{"compound": "H2(ads) on Ru(0001) with an initial EtCp coverage of 2.5 per nm²", "system": "in-plane cell area 1.59 nm²", "method": "rev-vdW-DF2", "remark": "this method missed its lab check on clean surfaces; an adsorbed state may be short-lived; only a state on top of the layer, and a chemisorbed one may have been missed", "adsorption energy (negative if bound) [eV]": -0.11}
{"compound": "TiF4 adsorbed on hydroxylated m-HfO2(-111), 2.3 terminal + 2.3 bridging OH nm⁻²", "system": "coverage 0.76 × 10¹⁴ cm⁻², molecular state", "method": "HSE06-D3//r2SCAN+rVV10", "remark": "not checked against measurements; distant slab atoms move, so it may depend on the cell's size", "adsorption energy (negative if bound) [eV]": -2.92}
{"compound": "thiophene adsorbed on Mo(110), with half a layer of O in threefold hollows (2×1)", "system": "coverage 0.89 × 10¹⁴ cm⁻², molecular state", "method": "vdW-DF2", "remark": "not checked against measurements", "adsorption energy (negative if bound) [eV]": -0.58}
{"compound": "adsorbed HBr on alpha-quartz SiO2(0001), 9.7 geminal SiOH/nm²", "system": "coverage 0.70 × 10¹⁴ cm⁻², molecular state", "method": "CCSD(T)-corrected RPA+rSE//r2SCAN+rVV10", "remark": "not checked against measurements", "adsorption energy (negative if bound) [eV]": -0.22}
{"compound": "BH2N(C(CH3)(NCH3))(CH3) adsorbed on the Cu(111) surface", "method": "rev-vdW-DF2", "remark": "this method missed its lab check", "adsorption energy (negative if bound) [eV]": -1.17, "formation energy (against BH3(g), NH3(g), CH4(g) and H2(g)) [eV]": 1.92}
{"compound": "adsorbed HCHO on N/Ti-terminated TiN(100)", "method": "optB88-vdW//rev-vdW-DF2", "remark": "the same calculation in rev-vdW-DF2 missed its lab check", "adsorption energy (negative if bound) [eV]": -1.40, "formation energy (against CH4(g), H2O(g) and H2(g)) [eV]": 0.86}
{"compound": "CO2 adsorbed on Cl-terminated Ge(100)-(2×1) with one Cl per dimer atom", "system": "coverage 0.78 × 10¹⁴ cm⁻², molecular state", "method": "RPBE-D3//r2SCAN+rVV10", "remark": "not checked against measurements", "adsorption energy (negative if bound) [eV]": -0.11}
{"compound": "MeOH adsorbed on hydroxylated monoclinic ZrO2(-111), with 4.5 bridging OH per nm²", "system": "coverage 0.75 × 10¹⁴ cm⁻², molecular state", "method": "RPA+rSE@PBEsol//r2SCAN+rVV10", "remark": "not checked against measurements; a bond of the surface opens", "adsorption energy (negative if bound) [eV]": -1.20}